First-principles data

Q: What does r2SCAN+rVV10//rev-vdW-DF2 give for cleavage of SiH3N(CH3)2* into SiH2N(CH3)2* and H* on CoSi(100) with Co/Si termination and 1.9 preadsorbed Cp per nm² (1.56 nm² cell) (remark: the same calculation in rev-vdW-DF2 missed its lab check on clean surfaces' barriers; it may split as it lands; the slab's lower magnetic state isn't used)?
A: The activation energy from the adsorbed reactant is 0.05 eV.

Q: What does optB88-vdW//rev-vdW-DF2 give for *Al(C2H5)2F → *Al(C2H5)2 + *F on NiAl(100) (Al-terminated) (remark: the same calculation in rev-vdW-DF2 missed its lab check)?
A: The activation energy from the adsorbed reactant is 0.38 eV and the ETS − E(gas-phase reactant) is -1.78 eV.

Q: What does RPBE//rev-vdW-DF2 give for the reaction TiCpCl3* → TiCl3* + (Cp)* on Al-terminated γ-TiAl(110) precovered with 7.3 Cl per nm² (1.37 nm² cell) (remark: the surface itself rearranges; may include the slab's own magnetism; the layer rearranges into a lower form than its reference; the program warned about an electronic state; counts from the reactant's rearranged layer; the search may have missed a lower arrangement of the layer; may include a further rebuilding of the surface; the layer is metastable; a lower path may have been missed; only an estimate, as no saddle converged; the reactant is unbound in this method, so this means little)?
A: The activation energy from the adsorbed reactant is 2.87 eV.

Task: estimate the optB88-vdW//rev-vdW-DF2 result for the elementary step IrCl3* → IrCl2* + Cl* on O-covered Ir(111) with 9.7 preadsorbed O atoms per nm² (1.03 nm² cell) (remark: the same calculation in rev-vdW-DF2 missed its lab check on clean surfaces' barriers; the layer rearranges into a higher form than its reference, and a lower one may exist; the search may have missed a lower arrangement of the layer).
Answer: activation energy from the adsorbed reactant 0.49 eV, ETS − E(gas-phase reactant) -2.15 eV and transition-state destabilisation relative to the clean surface, both energies referenced to the gas (positive = less stable) 2.06 eV

Task: estimate the optB88-vdW//rev-vdW-DF2 result for SiH2I2(ads) → SiHI2(ads) + H(ads) on Si-terminated tetragonal WSi2(112), N(CH3)2-precovered at 4.0 nm⁻² (1.24 nm² cell) (remark: the same calculation in rev-vdW-DF2 missed its lab check on clean surfaces' barriers; the barrier may be too low, as DFT didn't follow the whole path).
Answer: activation energy from the adsorbed reactant 0.72 eV, reverse barrier referenced to the products adsorbed separately 1.12 eV and ETS − E(gas-phase reactant) 0.20 eV

Task: estimate the optB88-vdW//rev-vdW-DF2 result for the dissociation of adsorbed (CH3)2NNH2 into adsorbed CH3N(CH2)NH2 and H on Mo(110) at an EtCp precoverage of 2.3 nm⁻² (1.75 nm² cell) (remark: the same calculation in rev-vdW-DF2 missed its lab check on clean surfaces' barriers).
Answer: activation energy from the adsorbed reactant 0.95 eV

Q: What does optB88-vdW//rev-vdW-DF2 give for scission of surface-bound Ru(CH3)(CO)2 into surface-bound Ru(CO)2 and CH3 on Ru(0001) (remark: the same calculation in rev-vdW-DF2 missed its lab check; a ligand is bound by another atom than usual)?
A: The activation energy from the adsorbed reactant is 0.32 eV.

Task: estimate the rev-vdW-DF2 result for the reaction CHCHCH* → C2H2* + CH* on Co/Si-terminated CoSi2(110) (remark: this method missed its lab check; the barrier may be too low, as DFT didn't follow the whole path; a much lower path may exist).
Answer: activation energy from the adsorbed reactant 2.21 eV

Q: What does r2SCAN+rVV10//rev-vdW-DF2 give for Si3H8* → SiH3SiH2SiH2* + H* on the Ni-terminated (100) surface of δ-Ni2Si (b < a < c setting) with 2.9 CH2CHCH2/nm² preadsorbed (1.05 nm² cell) (remark: the same calculation in rev-vdW-DF2 missed its lab check on clean surfaces' barriers; the layer rearranges into a higher form than its reference, and a lower one may exist; an adsorbate has partly split; it may split as it lands)?
A: The activation energy from the adsorbed reactant is 0.34 eV.

Q: What does RPBE//rev-vdW-DF2 give for the reaction SiH2Cl2* → SiH2Cl* + Cl* on Si-terminated NbSi2(10-12) precovered with 9.1 Cl per nm² (1.53 nm² cell) (remark: the surface itself rearranges; the layer rearranges into a lower form than its reference; an adsorbed state may be short-lived; it may split as it lands; the layer has a lower arrangement that the search missed; counts from the reactant's rearranged layer; the top may be too high, as its layer is in a higher form than the reactant's; the search may have missed a lower arrangement of the layer; may include a further rebuilding of the surface; only an estimate, as no saddle converged; the reactant is unbound in this method, so this means little)?
A: The activation energy from the adsorbed reactant is 2.96 eV.

Task: estimate the rev-vdW-DF2 result for the reaction Al(iPr-amd)Cl* → AlCl* + iPr-amd* on Al-terminated Ni2Al3(10-11) (iPr-amd: N,N'-diisopropylacetamidinate) (remark: this method missed its lab check).
Answer: activation energy from the adsorbed reactant 1.16 eV

Task: estimate the rev-vdW-DF2 result for the elementary step CH3CH2CH2CH3* → CH3CH2CH2CH2* + H* on the Al/Cu-terminated η2-CuAl(001) surface, with cell axes ordered b < c < a (remark: this method missed its lab check).
Answer: activation energy from the adsorbed reactant 1.42 eV and ETS − E(gas-phase reactant) 1.02 eV

Q: What does rev-vdW-DF2 give for SiH2Cl2* → SiH2Cl* + Cl* on the Si-terminated Mo3Si(110) surface with 3.0 CO/nm² preadsorbed (1.35 nm² cell) (remark: this method missed its lab check on clean surfaces' barriers; an adsorbed state may be short-lived; it may split as it lands)?
A: The activation energy from the adsorbed reactant is 0.32 eV.

Q: What does RPBE//rev-vdW-DF2 give for the reaction HI* → H* + I* on Al/Cu-terminated θ-CuAl2(101) (remark: the saddle is mainly another motion than the bond's breaking)?
A: The activation energy from the adsorbed reactant is 0.03 eV and the ETS − E(gas-phase reactant) is 0.10 eV.

Q: What does rev-vdW-DF2 give for the reaction HCHO* → CH2* + O* on Si/Ti-terminated C54-TiSi2(131) (axes a < b < c) (remark: this method missed its lab check)?
A: The activation energy from the adsorbed reactant is 0.77 eV and the ETS − E(gas-phase reactant) is -1.54 eV.

Q: What does r2SCAN+rVV10//rev-vdW-DF2 give for the reaction SiH3CH3* → SiH2CH3* + H* on Si-terminated MnP-type RhSi(011) (axes b < a < c) precovered with 20.2 Rh per nm² (1.58 nm² cell) (remark: the same calculation in rev-vdW-DF2 missed its lab check on clean surfaces' barriers; it may split as it lands; the saddle has no imaginary mode on a rigid slab; the saddle is mainly another motion than the bond's breaking; further bonds break past the saddle)?
A: The activation energy from the adsorbed reactant is 0.02 eV.